gaseous Co(CO)2, name: dicarbonylcobalt by ωB97M-V//ωB97X-D3(BJ) (remark: not checked against measurements; the double hybrid and the other functionals disagree; spin-contaminated) => vertical electron affinity 0.54 eV
bare Cu(111), reaction MoO2Cl2 → MoO2Cl* + Cl* at a full inhibitor layer of acetic acid (bound by AcOH → C2H3O2* + ½ H2; 6.7 per nm²), 1.48 nm² cell, gas at 10 Pa by transition-state theory on rev-vdW-DF2//r2SCAN+rVV10 (remark: not checked against measurements; from a constrained structure, not a true saddle; the inhibitors move aside, over an unknown barrier; the top may be a constrained point on the way into the layer; with estimated vibrations) => Arrhenius parameter E_a for the rate constant from the adsorbed state at 400 °C 0.71 eV, lg(k/s⁻¹) for the reaction starting from the adsorbed state, 400 °C 8.0, log10 of the rate constant of the reverse reaction in s⁻¹ at 400 °C 6.9, log10 of forward reaction events per site per second at 400 °C, disregarding the reverse reaction -2.5